Computed values

ScCu6Si2 (P4/mmm), (113) surface; r2SCAN meta-GGA; surface energy γ: 1.51 J/m²
alpha-bismuth tantalate, (101) surface; r2SCAN meta-GGA; surface energy γ: 0.84 J/m²
orthorhombic Ni2MgSc6 (#71), (100) surface, spin-paired calculation; r2SCAN meta-GGA; surface energy γ: 1.23 J/m²
cubic ZrCa6S8 (#225), (210) surface; r2SCAN meta-GGA; surface energy γ: 0.79 J/m²
monoclinic yttrium calcium oxyborate (#8), (130) surface; r²SCAN+rVV10; surface energy γ: 1.22 J/m²
orthorhombic Mn2Sr2O5 (#55), (001) surface; r2SCAN meta-GGA; surface energy γ: 1.20 J/m²
Ce5Hf2O12 (C2/m), (11-1) surface; r2SCAN meta-GGA; surface energy γ: 1.05 J/m²
In2GeS (P-4m2), (102) surface; r²SCAN+rVV10; surface energy γ: 0.70 J/m²
hexagonal InHgLu (#189), (10-11) surface; r2SCAN meta-GGA; surface energy γ: 1.01 J/m²
triclinic Ag4TeS5 (#2), (001) surface; r²SCAN+rVV10; surface energy γ: 0.23 J/m²
triclinic TlTeS (#1), (-111) surface; r²SCAN+rVV10; surface energy γ: 0.28 J/m²
ScTi5N4 (C2/m), (11-2) surface; r2SCAN meta-GGA; surface energy γ: 1.72 J/m²